Computed values

With ωB97M-V//r²SCAN+rVV10, we obtain for the reaction Zn(C2H5)* + F* + C2H6(g) → Zn(C2H5)2* + HF(g) at a top Zn atom (originally bonded to 4 F and 1 O) on fluorinated wurtzite ZnO(10-10), with 11.9 F per nm² (1.34 nm² cell) (remark: not checked against measurements; a state may be metastable; the surface is metastable, as it has a lower form) a ΔE$_{uptake}$ of the ligand of 1.73 eV.
Calculations on the reaction Sc(NMe2)* + F* + HNMe2(g) → Sc(NMe2)2* + HF(g) at a top Sc atom (originally bonded to 5 F) on five-coordinate site of ScF$_3$(100) (cell area 1.62 nm²) with RPBE//r²SCAN+rVV10 (remark: not checked against measurements; a state may be metastable) yield a ΔE$_{uptake}$ of the ligand of 2.38 eV.